We ran optB86b-vdW on r2SCAN geometries on vacancy-mediated migration of Hf in cubic Ru1 Si1 (space group Pm-3m) (Si-site substitutional–vacancy pair, vacancy also on the Si site) (remark: not checked against measurements; activation energies built on it missed their lab check) and found that its migration energy for three-dimensional diffusion is 3.72 eV and its highest saddle-point energy for solute jumps, relative to the most stable solute–vacancy pair is 3.72 eV.
When Ir migration by the vacancy mechanism in Ni2Si (space group Pnma) (on Ni's site, paired with a vacancy of Ni, axes b < a < c) is calculated with RPBE on r2SCAN geometries (remark: not checked against measurements; activation energies built on it missed their lab check), the migration barrier E_m (∥ [010]) is 1.30 eV, the upper bound on the migration barrier within the (100) plane is 1.89 eV, the upper bound on the 3D migration barrier is 1.97 eV and the highest saddle-point energy for solute jumps, relative to the most stable solute–vacancy pair is 1.30 eV.
We ran DFT-r2SCAN on Ge_i diffusion in tetragonal N3 Ta4 (space group I4/mmm) (defect rock salt, vacancies ordered) (remark: not checked against measurements; the ideal crystal is unstable in this method; a lower path may be missing) and found that its migration barrier within the (001) plane is 4.85 eV, its upper bound on the 3D migration barrier is 5.56 eV and its highest saddle-point energy along the Ge diffusion path relative to bulk Ge is 9.33 eV.
We ran PBEsol on r2SCAN geometries on Ge_i diffusion in hexagonal N1 Nb1 (space group P-6m2) (remark: not checked against measurements) and found that its migration barrier within the (001) plane is 2.34 eV, its upper bound on the 3D migration barrier is 3.77 eV, its highest saddle-point energy along the Ge diffusion path relative to bulk Ge is 11.80 eV, its ΔE (true interstitial − most stable form, on a host atom's site) is 1.69 eV and its diffusion barrier between interstitial sites, excluding paths that rest on a host atom's site is 1.89 eV.
When diffusion of the interstitial C along the coincidence interface of Al3Sc(111) with two sheets of graphene (matched at 3:16 surface cells, rotated by 30°, graphene strained by 1.8% and 1.8%) is calculated with r2SCAN+rVV10 (remark: the same calculation in r2SCAN missed its lab check; an idealized interface), the ΔE_m ([10-1]) is 1.42 eV, the ΔE_m ([-12-1]) is 1.42 eV, the lowest-direction migration energy relative to bulk is -0.54 eV and the migration barrier in the easiest direction minus the bulk's, plus the segregation energy is -1.18 eV.
We ran DFT-r2SCAN on diffusion of the interstitial N along the (011) twin boundary in C54 TiSi2 (with a the shortest axis and c the longest) (remark: not checked against measurements) and found that its ΔE_m ([100]) is 1.08 eV, its ΔE_m ([01-1]) is 0.97 eV, its lowest-direction migration energy relative to bulk is 0.04 eV and its migration barrier in the easiest direction minus the bulk's, plus the segregation energy is -0.27 eV.
We ran optB86b-vdW on r2SCAN geometries on Y migration by the vacancy mechanism in AuAl2 (space group Fm-3m) (on Al's site, paired with a vacancy of Al) (remark: not checked against measurements; activation energies built on it missed their lab check) and found that its migration energy for three-dimensional diffusion is 1.04 eV and its highest saddle-point energy for solute jumps, relative to the most stable solute–vacancy pair is 0.03 eV.
We ran DFT-r2SCAN on V migration by the vacancy mechanism in ScAl (space group Pm-3m) (on Al's site, paired with a vacancy of Al) (remark: not checked against measurements; the whole cell distorts, so it may depend on the cell's size; an upper bound; activation energies built on it missed their lab check) and found that its migration energy for three-dimensional diffusion is 2.91 eV and its highest saddle-point energy for solute jumps, relative to the most stable solute–vacancy pair is 2.12 eV.
When Fe_i diffusion in tetragonal Ta (space group P42/mnm) is calculated with PBEsol on r2SCAN geometries (remark: not checked against measurements; activation energies built on it missed their lab check), the migration energy for three-dimensional diffusion is 1.29 eV.
We ran optB86b-vdW on r2SCAN geometries on vacancy-mediated migration of Os in orthorhombic Si2 Zr1 (space group Cmcm) (on Zr's site, paired with a Zr vacancy, axes c < a < b) (remark: not checked against measurements; an upper bound; activation energies built on it missed their lab check) and found that its migration barrier within the (010) plane is 3.42 eV and its highest saddle-point energy for solute jumps, relative to the most stable solute–vacancy pair is 2.12 eV.
When vacancy-mediated migration of Nb in cubic Al1 Ir1 (space group Pm-3m) (Ir-site substitutional–vacancy pair, vacancy also on the Ir site) is calculated with optB86b-vdW on r2SCAN geometries (remark: not checked against measurements; an upper bound; activation energies built on it missed their lab check), the migration energy for three-dimensional diffusion is 4.49 eV and the highest saddle-point energy for solute jumps, relative to the most stable solute–vacancy pair is 3.16 eV.
We ran RPBE on r2SCAN geometries on Re_i diffusion in cubic C1 Ti1 (space group Fm-3m) (remark: not checked against measurements) and found that its migration energy for three-dimensional diffusion is 1.06 eV, its highest saddle-point energy along the Re diffusion path relative to bulk Re is 9.64 eV, its ΔE (true interstitial − most stable form, on a host atom's site) is 0.36 eV and its diffusion barrier between interstitial sites, excluding paths that rest on a host atom's site is 1.37 eV.
When Ir_i diffusion in cubic Mo3 Si1 (space group Pm-3n) is calculated with PBEsol on r2SCAN geometries (remark: not checked against measurements), the migration energy for three-dimensional diffusion is 1.47 eV and the highest saddle-point energy along the Ir diffusion path relative to bulk Ir is 7.28 eV.
When vacancy-mediated migration of Sc in hexagonal N1 Ta1 (space group P-6m2) (Ta-site substitutional–vacancy pair, vacancy also on the Ta site) is calculated with DFT-r2SCAN (remark: not checked against measurements; activation energies built on it missed their lab check), the migration barrier within the (001) plane is 3.94 eV, the upper bound on the 3D migration barrier is 4.33 eV and the highest saddle-point energy for solute jumps, relative to the most stable solute–vacancy pair is 2.08 eV.
We ran RPBE on r2SCAN geometries on Pd_i diffusion in tetragonal N1 W2 (space group I41/amd) (remark: not checked against measurements; the host's order may not be its lowest; a lower, disordered structure isn't counted) and found that its migration barrier within the (001) plane is 2.08 eV, its migration energy for three-dimensional diffusion is 2.36 eV and its highest saddle-point energy along the Pd diffusion path relative to bulk Pd is 7.14 eV.
We ran DFT-r2SCAN on Ge migration by the vacancy mechanism in rock-salt ZrN (space group Fm-3m) (path: the lowest for long-range travel, on Zr's site, paired with a vacancy of Zr) (remark: not checked against measurements) and found that its activation barrier for hopping is 2.88 eV.
We ran RPBE on diffusion of the pair of substitutional O and a vacancy on N sites along the Σ11 (113)[1-10] symmetric tilt grain boundary in rock-salt TiN (remark: not checked against measurements) and found that its ΔE_m ([1-10]) is 1.93 eV, its ΔE_m ([33-2]) is 2.67 eV, its lowest-direction migration energy relative to bulk is -1.08 eV and its migration barrier in the easiest direction minus the bulk's, plus the segregation energy is -1.74 eV.
We ran RPBE on r2SCAN geometries on Cr migration by the vacancy mechanism in Ti2N (space group P42/mnm) (on Ti's site, paired with a vacancy of Ti) (remark: not checked against measurements; activation energies built on it missed their lab check) and found that its migration barrier within the (001) plane is 2.32 eV, its upper bound on the 3D migration barrier is 2.32 eV and its highest saddle-point energy for solute jumps, relative to the most stable solute–vacancy pair is 2.32 eV.
We ran DFT-r2SCAN on Re migration by the vacancy mechanism in MoP (space group P-6m2) (on Mo's site, paired with a vacancy of Mo) (remark: not checked against measurements; activation energies built on it missed their lab check) and found that its migration barrier within the (001) plane is 4.08 eV, its upper bound on the 3D migration barrier is 5.53 eV and its highest saddle-point energy for solute jumps, relative to the most stable solute–vacancy pair is 4.08 eV.
When vacancy-mediated migration of Bi in tetragonal N3 Nb4 (space group I4/mmm) (Nb-site substitutional–vacancy pair, vacancy also on the Nb site) is calculated with RPBE on r2SCAN geometries (remark: not checked against measurements; activation energies built on it missed their lab check), the migration barrier within the (001) plane is 4.72 eV, the upper bound on the 3D migration barrier is 4.97 eV and the highest saddle-point energy for solute jumps, relative to the most stable solute–vacancy pair is 3.91 eV.
When diffusion of the interstitial H along the Σ5 (001) twist grain boundary in diamond-cubic Si (Q = +1) is calculated with DFT-HSE06 (remark: not checked against measurements; no finite-size charge correction), the ΔE_m ([310]) is 1.35 eV, the ΔE_m ([-130]) is 1.00 eV and the lowest-direction migration energy relative to bulk is 0.50 eV.
We ran RPBE on diffusion of the pair of substitutional Cu and a vacancy on Si sites along the (211) twin boundary in C11b MoSi2 (remark: not checked against measurements) and found that its ΔE_m ([1-20]) is 1.41 eV, its ΔE_m ([21-5]) is 1.60 eV and its lowest-direction migration energy relative to bulk is 0.92 eV.
When diffusion of the pair of substitutional P and a vacancy on Ni sites along the (011) twin boundary in MnP-type NiSi is calculated with DFT-PBEsol (remark: not checked against measurements; a path might leave an antisite behind), the ΔE_m ([100]) is 2.36 eV and the ΔE_m ([01-1]) is 1.96 eV.
When vacancy-mediated migration of Li in tetragonal C1 N1 Ti2 (space group I41/amd) (ordered alloy, substitutional on the Ti site, paired with a Ti vacancy) is calculated with PBEsol on r2SCAN geometries (remark: not checked against measurements; activation energies built on it missed their lab check), the migration energy for three-dimensional diffusion is 3.89 eV and the highest saddle-point energy for solute jumps, relative to the most stable solute–vacancy pair is 1.84 eV.
When As migration by the vacancy mechanism in zinc-blende InP (space group F-43m) (path: the lowest for long-range travel, on P's site, paired with a vacancy of P, charge -1) is calculated with DD-r2SCAN, the activation barrier for hopping is 2.27 eV.
We ran DFT-r2SCAN on interstitial vanadium diffusion in zinc blende GaAs (space group F-43m) (path: the lowest for long-range travel, charge +2) and found that its activation barrier for hopping is 1.44 eV.
When Pd_i diffusion in periclase (MgO) (path: the lowest for long-range travel, charge +2) is calculated with DFT-PBEsol (remark: not checked against measurements), the activation barrier for hopping is 1.01 eV, the migration volume ΔV_m = ∂E_m/∂P is -0.6 Å³, the minimum ∂E_m/∂ε_biax over orientations, (001) plane, tensile strain positive is -32 meV/%, the strain derivative of the migration barrier for biaxial strain in the (001) plane (tensile positive), maximum over orientations is 28 meV/%, the lower limit over orientations of the slope of hopping barrier versus tensile strain, uniaxial loading along [110] is -19 meV/% and the maximum strain derivative of the migration barrier over orientations, uniaxial stress along [110] (tensile strain positive) is 32 meV/%.
We ran RPBE on diffusion of the pair of substitutional Al and a vacancy on Si sites along the Σ11 (113)[1-10] symmetric tilt grain boundary in fluorite NiSi2 (remark: not checked against measurements) and found that its ΔE_m ([1-10]) is 1.93 eV, its ΔE_m ([33-2]) is 2.30 eV, its lowest-direction migration energy relative to bulk is 0.67 eV and its migration barrier in the easiest direction minus the bulk's, plus the segregation energy is -0.08 eV.
We ran DFT-r2SCAN on diffusion of the pair of substitutional Nb and a vacancy on Al sites in bulk L12 Al3Sc (remark: not checked against measurements) and found that its barrier to migration is 1.36 eV.
We ran optB86b-vdW on r2SCAN geometries on Na migration by the vacancy mechanism in V2AlC (space group P63/mmc) (on Al's site, paired with a vacancy of Al) (remark: not checked against measurements; activation energies built on it missed their lab check) and found that its migration barrier within the (001) plane is 0.79 eV and its highest saddle-point energy for solute jumps, relative to the most stable solute–vacancy pair is 0.48 eV.
When vacancy-mediated migration of Rh in tetragonal Si2 W1 (space group I4/mmm) (Si-site substitutional–vacancy pair, vacancy also on the Si site) is calculated with optB86b-vdW on r2SCAN geometries (remark: not checked against measurements; an upper bound; activation energies built on it missed their lab check), the migration barrier within the (001) plane is 0.73 eV, the upper bound on the 3D migration barrier is 2.70 eV and the highest saddle-point energy for solute jumps, relative to the most stable solute–vacancy pair is 0.25 eV.
When vacancy-mediated migration of In in cubic C1 Ta1 (space group Fm-3m) (C-site substitutional–vacancy pair, vacancy also on the C site) is calculated with optB86b-vdW on r2SCAN geometries (remark: not checked against measurements; activation energies built on it missed their lab check), the migration energy for three-dimensional diffusion is 3.14 eV and the highest saddle-point energy for solute jumps, relative to the most stable solute–vacancy pair is 2.96 eV.